First-principles data

Zn2Mn2SeTe3 (space group P3m1) by SevenNet-l3i5 (machine-learned potential) -> formation enthalpy -0.19 eV/atom
AuNiSn2 (space group R3) by LAK (remark: doubtful: it includes the strain energy of another functional's geometry) -> formation enthalpy 0.00 eV/atom
CuSn2SbCl8 (space group P4mm) by SCAN (remark: doubtful: it includes the strain energy of another functional's geometry) -> formation enthalpy -0.74 eV/atom
ordered Cd0.5Hg0.5Te (space group P3m1), P3m1 atomic arrangement with 38% mixed pairs by DFT (LDA) (remark: doubtful: it includes the strain energy of another functional's geometry) -> formation enthalpy -0.21 eV/atom